{"compound": "Li2TlIn", "space_group": "Fm-3m", "method": "DFT-PBEsol", "calculated band gap [eV]": 0.00}
{"compound": "Cu2PdWTe4", "space_group": "P-42m", "method": "DFT-HSE06", "calculated band gap [eV]": 0.95}
{"compound": "GaSnO(BO3)", "space_group": "Pmc21", "method": "r2SCAN+rVV10", "calculated band gap [eV]": 3.13}
{"compound": "SrFeAsH", "space_group": "P4/nmm", "method": "DFT-HSE06", "calculated band gap [eV]": 1.07}
{"compound": "Mg3MoN4", "space_group": "Pmn21", "method": "DFT-HSE06", "calculated band gap [eV]": 4.26}
{"compound": "VTe4I", "space_group": "P-1", "method": "DFT-HSE06", "calculated band gap [eV]": 0.82}
{"compound": "Sb2O2ClF", "space_group": "Cm", "method": "HSE06+D3", "calculated band gap [eV]": 4.03}
{"compound": "SrAu3Ge", "space_group": "P4/nmm", "method": "DFT-r2SCAN", "calculated band gap [eV]": 0.00}